nitrided SiO2 layer on the basal faces of 4H-SiC, Si atom (bonded to 4 O at 1.58 to 1.80 Å; 3.0 Å from the defect's centre; 3.8 Å into the amorphous SiO2 from the interface at the Si face (0001) of 4H-SiC) at an O vacancy (charge +2; 5.4 Å into the amorphous SiO2 from the interface at the Si face (0001) of 4H-SiC) in a stack by r2SCAN ΔSCF on HSE06 geometries (remark: atoms' shifts narrowly missed their lab check; one small model of the interface; atoms move off their sites; the frozen core made Si's shifts 12% too large in test molecules) => core-level Si 2p binding-energy shift (relative to the same atom without the defect) 1.94 eV
hydroxylated monoclinic ZrO2(-111), with 2.3 terminal OH, 2.3 bridging OH and 2.3 H2O per nm², reaction O-H* + HfCl4 → O-HfCl3* + HCl (first ligand exchange), 1.33 nm² supercell by rev-vdW-DF2//r2SCAN+rVV10 (remark: not checked against measurements; includes a rearrangement of the surface; other bonds change too) => adsorption energy before reaction (negative if bound) -2.43 eV
wurtzite-type GaN with scandium substituted on 12.5% of the cation sites, unstressed single-domain crystal, disorder represented by a single Ga42Sc6N48 quasirandom cell by HSE06 (remark: the same calculation in r2SCAN+rVV10 missed its lab check) => piezoelectric constant d33 4.5 pm/V, piezoelectric constant d31 -2.0 pm/V, piezoelectric constant d15 -3.1 pm/V, piezoelectric constant d33,f of a clamped film (along c) 3.17 pm/V
phosphosilicate glass with one P to eight Si (modelled as Si32P4O74), one Ne atom by transition-state theory on r2SCAN on r2SCAN+rVV10 geometries (remark: not checked against measurements; the glass is a bond-switching model; uncertain by an order of magnitude or more; a real film may be far more permeable; in some cells the top is approximate, as no saddle converged) => log10 of the permeability in mol/(m s Pa) (dilute gas, 25 °C, median over 5 cells) -20.5, log10 of the permeability in mol/(m s Pa) (dilute gas, 200 °C, median over 5 cells) -18.0, log10 of the permeability in mol/(m s Pa) (dilute gas, 400 °C, median over 5 cells) -16.8, log10 of the permeability in mol/(m s Pa) (dilute gas, 900 °C, median over 5 cells) -15.4